fluorite-type PtSn2 | RPBE + Boltzmann transport with electron-phonon scattering (remark: the same calculation in r2SCAN missed its lab check) | resistivity due to electron-phonon scattering at 295 K: 12.8 μΩ-cm | carrier mean free path of the electrons at 295 K, as the ρλ product over the electron-phonon resistivity: 10.9 nm
YRh2Si2 (I4/mmm) | r2SCAN + spin-orbit coupling + Boltzmann transport (remark: the same calculation in r2SCAN missed its lab check) | a-axis phonon-limited resistivity at 295 K: 26.2 μΩ-cm | phonon-limited electrical resistivity along c at 295 K: 12.1 μΩ-cm | phonon-limited electrical resistivity at 295 K, averaged over directions: 18.9 μΩ-cm
CrB-type strontium monogermanide, unit cell chosen so that c < a < b | r2SCAN + Boltzmann transport with electron-phonon scattering (remark: this method missed its lab check) | a-axis phonon-limited resistivity at 295 K: 36.1 μΩ-cm | phonon-limited electrical resistivity along b at 295 K: 103 μΩ-cm | phonon-limited electrical resistivity along c at 295 K: 22.1 μΩ-cm | phonon-limited ρ (295 K, from direction-averaged σ): 36.3 μΩ-cm | carrier mean free path of the electrons at 295 K, as the ρλ product over the electron-phonon resistivity: 10.9 nm
Pb (Fm-3m) | r2SCAN + Boltzmann transport with electron-phonon scattering (remark: the phonons aren't converged) | resistivity due to electron-phonon scattering at 295 K: 17.9 μΩ-cm | carrier mean free path of the electrons at 295 K, as the ρλ product over the electron-phonon resistivity: 4.58 nm
fcc copper | RPBE + Boltzmann transport | resistivity due to electron-phonon scattering at 295 K: 1.87 μΩ-cm | resistivity due to electron-phonon scattering at 373 K: 2.40 μΩ-cm | resistivity due to electron-phonon scattering at 673 K: 4.42 μΩ-cm
CrB-type zirconium monosilicide, unit cell chosen so that c < a < b | r2SCAN + Boltzmann transport with electron-phonon scattering (remark: this method missed its lab check) | a-axis phonon-limited resistivity at 295 K: 14.5 μΩ-cm | phonon-limited electrical resistivity along b at 295 K: 14.0 μΩ-cm | phonon-limited electrical resistivity along c at 295 K: 11.0 μΩ-cm | phonon-limited ρ (295 K, from direction-averaged σ): 12.9 μΩ-cm | carrier mean free path of the electrons at 295 K, as the ρλ product over the electron-phonon resistivity: 17.9 nm
Cu2ScSi2 (I4/mmm, no. 139) | PBEsol + Boltzmann transport (remark: the same calculation in r2SCAN missed its lab check) | a-axis phonon-limited resistivity at 295 K: 9.11 μΩ-cm | phonon-limited electrical resistivity along c at 295 K: 10.1 μΩ-cm | phonon-limited electrical resistivity at 295 K, averaged over directions: 9.41 μΩ-cm
B2 AuY (Pm-3m, no. 221) | PBEsol + Boltzmann transport with electron-phonon scattering (remark: the same calculation in r2SCAN missed its lab check) | resistivity due to electron-phonon scattering at 295 K: 28.2 μΩ-cm | carrier mean free path of the electrons at 295 K, as the ρλ product over the electron-phonon resistivity: 4.16 nm